Relaxed structures from a DFT study of the reaction Si-H + HBr → Si-Br + H2 of one molecule with one Si-H bond in hydrogenated amorphous silicon carbide (SiC:H) with 42% H (modelled as Si40C44H60)

They can include metastable forms, forms that only their symmetry keeps from distorting, and reference structures, such as a clean host or a free molecule. Many lattices were held, and may come from another functional. Learned potentials proposed many of the starting structures, and made any amorphous part.

A cell of the film with the gas or its products, at a minimum along the reaction's path (1 Br, 44 C, 61 H and 40 Si atoms), relaxed in r2SCAN+rVV10:
146
Lattice="10.943 0.0954 0.0464 0.0958 11.2304 -0.11 0.0471 -0.1086 11.5707" pbc="T T T"
H 4.684 2.175 0.041
Si 8.397 5.751 0.048
H 0.744 7.345 -0.008
Si 9.577 3.099 0.056
C 7.862 3.966 0.059
H 7.201 7.916 0.13
H 7.893 10.883 0.124
H 3.088 1.079 0.202
Si 4.09 4.468 0.215
C 6.901 6.862 0.211
H 5.626 11.001 0.252
H 2.622 4.137 0.486
H 10.066 9.69 0.481
C 10.86 10.434 0.616
Si 1.594 9.52 0.722
Si 3.08 6.903 0.8
C 1.392 7.671 0.81
H 10.607 5.887 1.098
C 4.494 8.081 1.152
H 2.536 3.601 1.448
H 5.941 1.308 1.537
C 6.922 1.803 1.5
C 9.587 5.875 1.497
H 10.646 11.009 1.526
C 5.305 4.846 1.622
Si 6.883 3.717 1.67
Si 5.823 6.769 1.71
H 0.918 7.364 1.744
C 10.049 2.895 1.847
H 0.187 2.659 1.891
H 2.996 5.913 1.912
H 9.445 6.839 1.986
H 2.894 11.176 1.982
C 2.517 10.168 2.202
H 9.579 2.031 2.332
H 7.453 1.392 2.372
H 4.774 4.539 2.532
Br 2.502 2.754 2.705
Si 9.517 4.466 2.734
H 10.186 8.515 2.743
Si 3.889 8.994 2.65
H 7.679 7.622 3.009
H 1.854 10.273 3.07
C 7.739 4.231 3.297
H 4.663 1.093 3.446
C 6.718 7.203 3.358
H 3.208 7.852 3.367
C 10.431 8.202 3.763
H 0.572 8.251 3.846
H 9.396 0.191 3.866
H 7.754 3.325 3.93
H 10.45 4.729 3.868
H 10.236 7.136 3.878
C 5.016 9.68 3.923
H 4.616 5.545 3.975
H 0.219 10.889 4.02
H 2.1 1.163 4.301
H 5.344 2.733 4.327
H 7.55 0.425 4.415
Si 7.007 5.647 4.35
Si 5.121 0.214 4.539
C 10.167 11.032 4.527
Si 6.244 8.518 4.675
C 5.187 5.353 4.893
Si 9.645 9.315 5.021
H 2.654 3.61 5.121
C 6.818 0.622 5.206
H 9.245 5.8 5.205
H 2.507 9.023 5.303
H 2.93 6.676 5.376
H 6.89 1.684 5.45
Si 4.98 3.604 5.459
C 7.813 9.14 5.508
Si 3.915 9.488 5.476
Si 2.527 1.328 5.696
H 9.886 2.298 5.659
C 8.299 5.955 5.744
H 1.023 5.743 5.813
C 3.883 0.097 5.974
C 3.156 3.133 5.991
Si 10.192 0.917 6.125
H 0.309 4.162 6.098
Si 4.24 6.479 6.061
C 5.051 8.146 6.223
H 1.329 10.81 6.223
Si 7.451 10.753 6.526
C 1.058 0.637 6.624
C 0.841 4.988 6.587
Si 8.448 7.724 6.628
H 0.141 8.022 6.72
C 10.141 8.671 6.726
C 6.279 3.663 6.818
Si 7.955 4.551 7.045
H 6.508 2.659 7.185
Si 2.44 4.327 7.319
H 0.174 5.414 7.344
C 8.973 0.286 7.475
H 10.027 3.101 7.462
Si 4.563 0.389 7.642
H 5.326 1.63 7.556
C 3.839 5.574 7.653
C 6.034 10.399 7.832
Si 5.79 8.513 7.932
C 9.11 3.293 8.028
H 1.41 7.155 7.966
H 2.812 9.475 8.065
Si 9.952 9.99 8.117
Si 5.151 4.321 8.177
C 7.509 7.768 8.261
Si 1.382 0.649 8.432
Si 7.77 5.968 8.802
Si 8.689 1.617 8.877
H 0.562 1.769 8.927
H 9.473 3.909 8.858
C 3.244 0.871 8.967
C 1.723 7.342 8.998
C 2.174 3.717 9.086
C 0.519 10.425 9.077
Si 3.458 6.629 9.171
Si 1.896 9.181 9.235
Si 3.751 2.716 9.325
H 1.24 3.202 9.286
Si 8.23 9.151 9.432
C 6.301 4.954 9.488
C 4.892 7.833 9.454
Si 6.584 10.9 9.528
H 2.155 4.623 9.701
H 1.01 6.831 9.65
C 7.041 1.489 9.798
H 10.041 5.339 9.754
C 9.233 6.038 9.979
H 9.66 7.044 9.959
Si 6.554 3.288 10.392
Si 5.636 6.382 10.459
C 9.523 1.409 10.646
Si 3.485 0.058 10.665
H 8.693 8.646 10.748
Si 10.929 0.228 10.84
C 2.746 9.626 10.801
C 5.306 10.573 10.841
C 4.774 2.905 10.911
C 3.846 5.906 10.881
Si 4.492 8.895 10.997
H 1.2 0.962 11.066
H 10.647 3.903 11.052
Si 7.854 0.993 11.474

A cell of the film with the gas or its products, at a minimum along the reaction's path (1 Br, 44 C, 61 H and 40 Si atoms), relaxed in r2SCAN+rVV10:
146
Lattice="10.943 0.0954 0.0464 0.0958 11.2304 -0.11 0.0471 -0.1086 11.5707" pbc="T T T"
H 4.729 2.121 0.015
H 0.751 7.311 0.013
Si 9.593 3.087 0.078
C 7.872 3.943 0.075
Si 8.4 5.729 0.073
H 7.195 7.889 0.11
H 7.91 10.867 0.085
H 3.082 1.08 0.162
C 6.9 6.835 0.212
H 5.622 11.012 0.215
Si 4.076 4.398 0.293
H 10.082 9.681 0.409
C 10.872 10.425 0.56
Si 1.601 9.51 0.694
Si 3.111 6.914 0.774
C 1.413 7.66 0.811
H 2.779 3.851 0.888
C 4.519 8.098 1.12
H 10.586 5.89 1.203
H 5.976 1.242 1.537
C 6.938 1.769 1.482
H 10.635 10.997 1.467
C 5.319 4.829 1.638
C 9.551 5.852 1.56
Si 6.87 3.684 1.673
Si 5.826 6.757 1.708
H 0.968 7.356 1.762
H 0.211 2.681 1.937
C 10.067 2.878 1.884
H 3.127 5.99 1.91
H 2.371 4.089 2.045
H 2.904 11.178 1.951
H 9.368 6.806 2.053
C 2.522 10.173 2.175
H 7.497 1.376 2.345
H 9.622 1.992 2.353
H 4.811 4.544 2.569
Si 3.895 8.992 2.62
H 10.212 8.471 2.732
Si 9.45 4.428 2.785
H 7.669 7.599 3.02
H 1.861 10.279 3.043
C 7.674 4.182 3.309
Br 1.757 4.535 3.332
H 3.211 7.849 3.332
H 4.673 1.085 3.388
C 6.704 7.183 3.36
H 9.357 0.145 3.826
C 10.447 8.175 3.758
H 10.275 7.105 3.881
H 0.582 8.246 3.855
C 5.019 9.671 3.899
H 7.696 3.283 3.95
H 10.205 4.677 4.028
H 4.585 5.524 4.002
H 0.188 10.863 3.965
H 2.216 1.447 4.158
H 5.295 2.724 4.349
H 7.554 0.434 4.396
Si 6.978 5.625 4.356
Si 5.123 0.208 4.497
C 10.142 11.005 4.484
Si 6.233 8.504 4.667
C 5.167 5.343 4.915
Si 9.636 9.289 5
C 6.812 0.619 5.18
H 2.708 3.63 5.196
H 9.218 5.802 5.195
H 2.501 9.016 5.269
H 6.878 1.679 5.438
H 2.905 6.671 5.406
Si 3.907 9.489 5.446
Si 4.982 3.598 5.496
C 7.803 9.127 5.493
Si 2.541 1.381 5.612
H 9.859 2.283 5.603
C 8.275 5.951 5.741
C 3.868 0.109 5.911
H 1.012 5.787 5.921
Si 10.18 0.906 6.07
C 3.186 3.125 6.06
H 0.32 4.178 6.098
Si 4.222 6.473 6.076
H 1.341 10.813 6.11
C 5.034 8.145 6.215
C 1.068 0.637 6.515
Si 7.443 10.744 6.501
C 0.838 4.979 6.64
Si 8.431 7.715 6.618
H 0.128 8.005 6.709
C 10.13 8.655 6.709
C 6.296 3.658 6.83
Si 7.965 4.555 7.05
H 6.527 2.657 7.204
C 8.974 0.283 7.446
H 10.023 3.076 7.401
Si 2.443 4.312 7.362
H 0.16 5.348 7.417
H 5.327 1.623 7.506
Si 4.55 0.391 7.591
C 3.839 5.564 7.674
C 6.014 10.392 7.804
Si 5.775 8.496 7.931
C 9.133 3.291 8.001
H 1.405 7.122 7.975
H 2.83 9.449 8.037
Si 9.951 9.984 8.087
Si 5.158 4.311 8.188
Si 1.39 0.647 8.342
C 7.502 7.76 8.256
H 0.556 1.771 8.81
H 9.539 3.901 8.816
Si 7.78 5.965 8.817
C 3.241 0.869 8.924
Si 8.704 1.622 8.856
C 1.719 7.33 9.003
C 0.534 10.429 9.016
C 2.177 3.697 9.126
Si 3.447 6.598 9.194
Si 1.905 9.173 9.204
Si 3.762 2.707 9.334
H 1.252 3.163 9.316
Si 8.223 9.154 9.411
C 6.315 4.937 9.492
C 4.887 7.798 9.469
Si 6.579 10.908 9.492
H 0.996 6.846 9.665
C 7.055 1.488 9.774
H 2.146 4.592 9.754
H 10.048 5.339 9.771
C 9.237 6.031 10.007
H 9.658 7.041 9.996
Si 6.567 3.276 10.394
Si 5.624 6.336 10.475
Si 3.479 0.054 10.625
C 9.541 1.414 10.63
H 8.668 8.654 10.735
Si 10.947 0.227 10.787
C 2.751 9.622 10.772
C 5.303 10.582 10.805
C 4.793 2.879 10.922
C 3.825 5.829 10.899
H 1.216 0.966 11
Si 4.505 8.899 10.977
H 10.661 3.908 11.096
Si 7.869 0.98 11.446

A cell of the film with the gas or its products, at a minimum along the reaction's path (1 Br, 44 C, 61 H and 40 Si atoms), relaxed in r2SCAN+rVV10:
146
Lattice="10.943 0.0954 0.0464 0.0958 11.2304 -0.11 0.0471 -0.1086 11.5707" pbc="T T T"
H 4.733 2.075 0.012
H 1.195 4.894 -0.004
Si 9.586 3.035 0.085
C 7.885 3.919 0.097
Si 8.422 5.703 0.086
H 0.793 7.404 0.083
H 7.215 7.867 0.097
H 3.099 1.044 0.178
C 6.925 6.816 0.236
H 7.894 10.834 0.151
H 5.629 10.978 0.258
Si 4.134 4.349 0.415
H 10.122 9.683 0.505
C 10.908 10.438 0.622
Si 1.645 9.546 0.757
Si 3.114 6.89 0.896
C 1.446 7.71 0.903
H 10.613 5.953 1.188
C 4.543 8.07 1.186
H 5.947 1.299 1.539
C 6.944 1.761 1.531
H 10.676 11.04 1.511
C 9.589 5.844 1.552
Br 2.493 3.356 1.68
Si 6.947 3.678 1.727
C 5.409 4.833 1.707
Si 5.882 6.757 1.753
H 0.956 7.406 1.83
H 0.171 2.501 1.946
C 10.049 2.816 1.886
H 3.001 11.226 1.962
H 3.066 5.988 2.07
H 9.356 6.771 2.078
C 2.598 10.233 2.202
H 7.444 1.31 2.401
H 9.504 1.992 2.362
H 4.913 4.545 2.639
Si 3.927 9.01 2.663
Si 9.571 4.417 2.768
H 10.191 8.463 2.771
H 7.719 7.635 3.063
H 1.947 10.368 3.076
H 4.699 1.083 3.433
C 7.802 4.194 3.357
C 6.765 7.19 3.4
H 3.193 7.903 3.379
C 10.444 8.165 3.792
H 9.386 0.127 3.866
H 10.538 4.675 3.876
H 10.275 7.095 3.915
H 0.582 8.24 3.871
C 5.053 9.666 3.949
H 7.818 3.296 4.001
H 4.659 5.577 4.022
H 0.213 10.842 4.019
H 2.176 1.376 4.164
H 5.382 2.745 4.324
Si 7.058 5.63 4.388
Si 5.148 0.206 4.54
H 7.578 0.411 4.451
C 10.164 10.99 4.531
Si 6.262 8.495 4.714
C 5.232 5.359 4.934
Si 9.654 9.275 5.048
H 2.707 3.658 5.064
C 6.835 0.604 5.233
H 9.289 5.775 5.264
H 2.521 9.017 5.312
H 2.951 6.635 5.409
H 6.912 1.662 5.489
Si 5.017 3.606 5.467
C 7.825 9.111 5.547
Si 3.927 9.487 5.486
Si 2.542 1.376 5.609
H 9.849 2.268 5.648
H 1.018 5.74 5.837
C 8.335 5.931 5.789
C 3.879 0.116 5.943
C 3.181 3.162 5.941
Si 10.188 0.895 6.116
H 0.321 4.148 6.108
Si 4.258 6.463 6.108
H 1.36 10.827 6.148
C 5.05 8.137 6.256
C 1.082 0.65 6.558
C 0.852 4.972 6.602
Si 7.457 10.72 6.551
Si 8.46 7.697 6.669
C 6.297 3.643 6.841
H 0.153 7.988 6.754
C 10.154 8.637 6.753
Si 7.973 4.53 7.085
H 6.523 2.636 7.2
Si 2.461 4.306 7.307
H 0.189 5.379 7.372
C 8.985 0.259 7.489
H 10.033 3.059 7.465
Si 4.563 0.374 7.628
H 5.357 1.597 7.551
C 3.851 5.545 7.699
C 6.018 10.364 7.85
C 9.128 3.263 8.048
H 1.405 7.073 8.037
Si 5.78 8.463 7.982
H 2.846 9.406 8.079
Si 9.969 9.964 8.13
Si 5.166 4.285 8.207
C 7.511 7.736 8.299
Si 1.406 0.629 8.387
Si 7.774 5.937 8.849
Si 8.7 1.587 8.897
H 0.565 1.737 8.88
H 9.514 3.872 8.873
C 3.26 0.845 8.958
C 2.193 3.668 9.059
C 1.721 7.292 9.061
C 0.555 10.401 9.055
Si 1.92 9.139 9.247
H 1.254 3.168 9.278
Si 3.443 6.544 9.26
Si 3.768 2.69 9.353
C 6.311 4.907 9.527
C 4.885 7.744 9.527
Si 8.241 9.133 9.452
Si 6.586 10.877 9.536
H 2.18 4.581 9.658
H 0.982 6.837 9.726
C 7.049 1.46 9.821
H 10.057 5.309 9.776
C 9.248 6.001 10.017
H 9.667 7.012 10.004
Si 6.566 3.25 10.432
Si 5.623 6.288 10.537
Si 3.499 0.019 10.653
C 9.529 1.355 10.657
Si 10.963 0.206 10.823
H 8.7 8.637 10.774
C 2.767 9.592 10.81
C 5.317 10.538 10.848
H 1.224 0.96 11.027
C 4.787 2.863 10.961
C 3.816 5.778 11.01
Si 4.512 8.857 11.03
H 10.632 3.823 11.054
H 1.05 5.37 11.152
Si 7.867 0.942 11.494

A cell of the film after the reaction, with the volatile product taken out (1 Br, 44 C, 59 H and 40 Si atoms), relaxed in r2SCAN+rVV10:
144
Lattice="10.943 0.0954 0.0464 0.0958 11.2304 -0.11 0.0471 -0.1086 11.5707" pbc="T T T"
H 4.736 2.082 0.025
Si 9.62 3.05 0.097
C 7.905 3.923 0.098
Si 8.435 5.708 0.085
H 0.8 7.292 0.074
H 7.222 7.868 0.116
H 7.915 10.848 0.143
H 3.102 1.04 0.194
C 6.935 6.815 0.246
H 5.63 10.983 0.259
Si 4.124 4.356 0.399
H 10.105 9.649 0.455
C 10.892 10.397 0.601
Si 1.626 9.495 0.74
Si 3.129 6.879 0.898
C 1.441 7.648 0.885
H 10.657 5.833 1.123
C 4.547 8.073 1.183
H 5.954 1.305 1.53
C 6.951 1.766 1.529
Br 2.342 3.472 1.507
C 9.638 5.821 1.526
H 10.651 10.977 1.503
Si 6.952 3.682 1.723
C 5.399 4.822 1.704
Si 5.88 6.753 1.756
H 0.961 7.36 1.823
C 10.038 2.802 1.907
H 0.147 2.446 2.003
H 9.499 6.781 2.023
H 2.934 11.187 1.965
H 3.112 5.998 2.085
C 2.559 10.183 2.204
H 7.445 1.313 2.401
H 9.452 1.996 2.361
H 4.903 4.529 2.636
Si 3.925 9 2.665
Si 9.578 4.418 2.773
H 10.185 8.478 2.768
H 7.719 7.628 3.058
H 1.902 10.299 3.075
H 4.698 1.088 3.431
C 7.803 4.206 3.355
C 6.762 7.193 3.401
H 3.22 7.879 3.389
C 10.435 8.171 3.788
H 9.385 0.136 3.867
H 10.538 4.679 3.884
H 10.25 7.103 3.908
H 0.574 8.23 3.868
C 5.047 9.672 3.948
H 7.82 3.307 3.998
H 4.655 5.576 4.026
H 0.212 10.851 4.018
H 2.187 1.392 4.167
H 5.367 2.746 4.337
Si 7.055 5.635 4.39
Si 5.147 0.211 4.54
H 7.578 0.419 4.452
C 10.163 10.997 4.531
Si 6.26 8.502 4.713
C 5.229 5.362 4.939
Si 9.651 9.283 5.047
H 2.696 3.671 5.094
C 6.834 0.611 5.232
H 9.286 5.779 5.263
H 2.52 9.023 5.311
H 2.947 6.638 5.419
H 6.909 1.67 5.489
Si 5.011 3.611 5.48
C 7.824 9.118 5.546
Si 3.926 9.493 5.487
Si 2.543 1.384 5.615
H 9.853 2.273 5.649
C 8.333 5.936 5.789
C 3.88 0.123 5.946
H 1.02 5.749 5.861
C 3.175 3.168 5.965
Si 10.19 0.9 6.116
H 0.325 4.156 6.121
Si 4.257 6.467 6.113
H 1.36 10.83 6.147
C 5.049 8.143 6.256
C 1.084 0.652 6.558
C 0.85 4.979 6.622
Si 7.457 10.728 6.552
Si 8.459 7.702 6.666
C 6.297 3.647 6.848
H 0.152 7.993 6.75
C 10.153 8.642 6.75
Si 7.974 4.535 7.086
H 6.525 2.64 7.206
Si 2.457 4.316 7.336
H 0.18 5.383 7.388
C 8.989 0.265 7.491
H 10.034 3.066 7.459
Si 4.563 0.38 7.633
H 5.352 1.605 7.559
C 3.854 5.55 7.708
C 6.021 10.373 7.852
C 9.134 3.27 8.047
H 1.405 7.065 8.046
Si 5.783 8.472 7.981
H 2.849 9.401 8.077
Si 9.97 9.966 8.129
Si 5.168 4.288 8.216
C 7.512 7.742 8.296
Si 1.407 0.63 8.387
Si 7.778 5.943 8.848
Si 8.711 1.596 8.899
H 0.566 1.736 8.882
H 9.523 3.882 8.869
C 3.257 0.849 8.965
C 2.186 3.679 9.095
C 1.725 7.289 9.068
C 0.559 10.4 9.051
Si 1.922 9.136 9.246
H 1.258 3.15 9.29
Si 3.452 6.553 9.264
Si 3.766 2.695 9.366
C 6.319 4.91 9.531
C 4.895 7.752 9.527
Si 8.241 9.136 9.451
Si 6.59 10.884 9.539
H 2.144 4.578 9.719
H 1.002 6.824 9.742
C 7.063 1.465 9.824
H 10.063 5.318 9.774
C 9.252 6.01 10.013
H 9.672 7.02 10
Si 6.578 3.254 10.436
Si 5.634 6.295 10.537
Si 3.494 0.019 10.662
C 9.552 1.375 10.66
Si 10.967 0.196 10.824
H 8.693 8.635 10.772
C 2.768 9.586 10.812
C 5.318 10.543 10.849
H 1.236 0.933 11.043
C 4.797 2.864 10.965
C 3.828 5.786 11.004
Si 4.516 8.861 11.031
H 10.694 3.861 11.117
Si 7.884 0.958 11.495

A cell of the film with the gas or its products, at a minimum along the reaction's path (1 Br, 44 C, 61 H and 40 Si atoms), relaxed in r2SCAN+rVV10:
146
Lattice="10.943 0.0954 0.0464 0.0958 11.2304 -0.11 0.0471 -0.1086 11.5707" pbc="T T T"
H 4.744 2.121 0.011
Si 9.62 3.13 0.024
H 0.744 7.35 0.006
C 7.896 3.987 0.058
Si 8.404 5.777 0.052
H 3.035 1.12 0.165
C 6.891 6.851 0.212
H 7.159 7.917 0.168
H 5.615 11.038 0.254
Si 4.029 4.365 0.371
H 10.069 9.774 0.465
C 10.895 10.491 0.545
Si 1.595 9.539 0.698
Si 3.076 6.893 0.83
C 1.396 7.691 0.815
H 2.782 3.853 1.015
H 10.609 5.965 1.113
C 4.495 8.078 1.151
H 10.679 11.089 1.439
C 6.985 1.82 1.46
C 9.586 5.92 1.501
H 6.048 1.26 1.574
Si 6.921 3.719 1.672
C 5.345 4.832 1.661
Si 5.841 6.759 1.732
H 0.33 2.819 1.797
C 10.175 2.953 1.807
H 0.917 7.409 1.754
H 3 5.95 1.98
H 9.401 6.878 1.99
H 2.923 11.193 1.952
Br 7.811 9.844 2.087
C 2.527 10.194 2.175
H 7.596 1.413 2.279
H 9.802 2.054 2.314
H 4.863 4.537 2.602
Si 3.872 8.99 2.64
Si 9.555 4.493 2.717
H 10.296 8.455 2.756
H 7.656 7.579 3.031
H 1.859 10.312 3.038
C 7.789 4.202 3.301
H 3.137 7.871 3.338
H 4.709 1.053 3.381
C 6.712 7.139 3.388
H 9.385 0.104 3.807
H 10.491 4.76 3.849
C 10.492 8.142 3.783
H 7.828 3.283 3.914
H 10.295 7.076 3.895
C 4.973 9.632 3.944
H 4.635 5.555 4.011
H 0.618 8.198 3.953
H 0.21 10.827 3.986
H 2.201 1.413 4.118
H 5.33 2.722 4.325
H 7.543 0.385 4.397
Si 7.018 5.606 4.361
Si 5.141 0.169 4.491
C 10.156 10.989 4.485
Si 6.253 8.502 4.646
C 5.202 5.338 4.926
Si 9.622 9.276 4.959
H 2.676 3.676 5.088
C 6.819 0.59 5.196
H 9.258 5.764 5.205
H 6.878 1.653 5.441
H 2.958 6.668 5.387
H 2.485 8.994 5.371
Si 4.985 3.594 5.466
C 7.804 9.105 5.522
Si 3.897 9.466 5.485
Si 2.532 1.383 5.573
H 9.821 2.247 5.598
C 8.313 5.924 5.744
H 1.028 5.776 5.838
C 3.859 0.11 5.903
C 3.15 3.164 5.956
Si 10.18 0.879 6.06
H 0.312 4.189 6.083
Si 4.259 6.476 6.092
H 1.354 10.823 6.098
C 5.06 8.149 6.257
C 1.073 0.646 6.501
Si 7.455 10.726 6.511
C 0.841 5.003 6.593
Si 8.451 7.69 6.599
H 0.146 7.992 6.657
C 10.145 8.64 6.682
C 6.277 3.642 6.828
Si 7.96 4.525 7.025
H 6.509 2.641 7.2
H 10.013 3.046 7.312
Si 2.437 4.329 7.318
H 0.169 5.412 7.355
C 8.975 0.253 7.465
H 5.307 1.627 7.49
Si 4.528 0.399 7.572
C 3.835 5.566 7.679
C 9.148 3.277 7.938
C 6.034 10.408 7.853
H 1.411 7.124 7.986
Si 5.783 8.497 7.971
Si 10.009 9.967 8.048
H 2.855 9.447 8.051
Si 5.147 4.308 8.186
Si 1.394 0.66 8.327
C 7.515 7.708 8.25
H 9.587 3.886 8.735
Si 8.706 1.639 8.82
H 0.546 1.776 8.783
Si 7.755 5.908 8.799
C 3.24 0.878 8.929
C 1.721 7.334 9.014
C 0.553 10.435 8.997
C 2.167 3.7 9.082
Si 3.442 6.587 9.224
Si 1.92 9.177 9.209
Si 3.754 2.724 9.344
H 1.242 3.169 9.279
Si 8.462 8.861 9.37
C 6.287 4.954 9.495
C 4.887 7.799 9.501
Si 6.377 11.146 9.491
C 7.036 1.578 9.735
H 2.128 4.603 9.701
H 0.997 6.854 9.678
H 9.984 5.211 9.764
H 7.565 10.027 9.813
H 9.774 6.931 9.872
C 9.236 5.982 9.953
Si 6.556 3.335 10.416
Si 5.6 6.335 10.514
Si 3.432 0.075 10.647
C 9.533 1.452 10.582
Si 10.942 0.257 10.755
H 8.776 8.494 10.766
C 2.749 9.632 10.78
C 5.273 10.624 10.847
H 1.205 1.019 10.925
C 4.788 2.894 10.935
C 3.808 5.816 10.946
H 10.681 3.933 11.008
Si 4.496 8.903 11.008
Si 7.867 1.036 11.413
H 7.898 10.816 11.453

A cell of the film with the gas or its products, at a minimum along the reaction's path (1 Br, 44 C, 61 H and 40 Si atoms), relaxed in r2SCAN+rVV10:
146
Lattice="10.943 0.0954 0.0464 0.0958 11.2304 -0.11 0.0471 -0.1086 11.5707" pbc="T T T"
H 4.646 2.109 0.021
H 0.695 7.433 0.007
H 7.695 11.001 0.013
Si 9.541 3.129 0.06
C 7.797 3.944 0.1
Si 8.305 5.735 0.08
H 6.927 7.795 0.145
Br 8.806 8.968 0.079
H 2.986 1.064 0.163
C 6.743 6.73 0.248
H 5.545 11.022 0.255
Si 3.919 4.349 0.384
C 0.237 10.856 0.72
Si 2.977 6.912 0.836
C 1.312 7.774 0.841
Si 1.625 9.614 0.754
H 2.67 3.836 1.023
H 10.514 5.982 1.123
C 4.438 8.041 1.171
H 10.25 10.625 1.226
H 0.527 0.454 1.442
C 6.908 1.803 1.526
C 9.499 5.892 1.526
H 5.967 1.244 1.613
Si 6.828 3.705 1.722
C 5.22 4.785 1.719
H 0.27 2.837 1.812
C 10.114 2.947 1.838
Si 5.724 6.691 1.766
H 0.817 7.461 1.762
H 2.856 5.958 1.977
H 9.295 6.831 2.035
H 3.021 11.152 2.037
C 2.596 10.161 2.246
H 7.526 1.405 2.347
H 9.767 2.037 2.34
H 4.719 4.459 2.639
Si 9.493 4.477 2.748
Si 3.904 8.95 2.688
H 10.123 8.458 2.79
H 7.599 7.637 2.988
H 1.904 10.305 3.086
C 7.726 4.216 3.333
H 4.663 1.073 3.396
C 6.67 7.184 3.379
H 3.231 7.818 3.426
H 9.307 0.091 3.833
C 10.387 8.148 3.807
H 10.426 4.757 3.88
H 10.211 7.079 3.92
H 0.526 8.218 3.876
C 5.027 9.662 3.943
H 7.744 3.313 3.97
H 4.607 5.583 4.006
H 0.142 10.824 3.972
H 2.172 1.407 4.108
H 5.297 2.746 4.311
H 7.536 0.421 4.429
Si 6.993 5.645 4.377
Si 5.11 0.205 4.512
C 10.098 10.973 4.495
Si 6.219 8.492 4.714
C 5.171 5.364 4.921
H 2.626 3.676 5.07
Si 9.601 9.27 5.053
C 6.789 0.617 5.206
H 9.221 5.811 5.27
H 2.49 9.014 5.302
H 2.902 6.662 5.409
H 6.861 1.678 5.456
Si 4.947 3.613 5.454
Si 3.894 9.493 5.476
Si 2.499 1.379 5.565
H 9.822 2.255 5.583
C 7.774 9.119 5.552
H 0.982 5.755 5.806
C 8.262 5.966 5.787
C 3.838 0.126 5.912
C 3.109 3.169 5.936
Si 10.143 0.885 6.068
H 0.251 4.185 6.114
Si 4.212 6.47 6.097
H 1.326 10.798 6.067
C 5.011 8.143 6.261
C 1.042 0.616 6.48
Si 7.402 10.744 6.534
C 0.8 5.008 6.587
Si 8.403 7.724 6.69
C 6.235 3.644 6.817
H 11.032 8.105 6.84
C 10.097 8.666 6.773
Si 7.891 4.561 7.061
H 6.482 2.639 7.166
H 9.909 3.045 7.3
Si 2.395 4.325 7.307
H 0.149 5.449 7.35
C 8.927 0.293 7.47
H 5.295 1.621 7.512
Si 4.508 0.399 7.603
C 3.81 5.538 7.672
H 1.645 7.254 7.752
C 5.972 10.398 7.849
C 9.076 3.303 7.958
Si 5.728 8.496 7.989
H 2.843 9.537 8.073
Si 9.922 10.016 8.128
Si 5.098 4.272 8.182
Si 1.35 0.667 8.311
C 7.462 7.769 8.338
H 0.489 1.81 8.673
H 9.561 3.911 8.728
Si 7.665 5.941 8.84
C 1.765 7.364 8.836
C 3.196 0.876 8.924
Si 8.636 1.662 8.854
C 0.512 10.475 9.028
C 2.113 3.696 9.066
Si 3.412 6.576 9.197
Si 1.885 9.199 9.2
Si 3.693 2.709 9.343
H 1.182 3.174 9.262
H 0.978 6.773 9.308
C 6.207 4.924 9.503
C 4.84 7.77 9.516
Si 8.162 9.213 9.457
Si 6.515 10.95 9.544
H 2.086 4.599 9.684
H 10.789 8.194 9.743
C 6.973 1.547 9.764
H 9.892 5.222 9.783
H 9.596 6.936 9.933
C 9.123 5.964 9.994
Si 6.467 3.294 10.42
H 10.676 8.477 10.419
Si 5.494 6.271 10.529
Si 3.424 0.052 10.627
C 9.476 1.456 10.613
H 1.19 1.212 10.733
Si 10.964 0.374 10.767
C 2.709 9.615 10.785
C 5.24 10.575 10.845
C 4.698 2.887 10.952
H 10.584 3.952 11.046
C 3.689 5.807 10.953
Si 4.445 8.874 11.014
Si 7.789 1.09 11.439
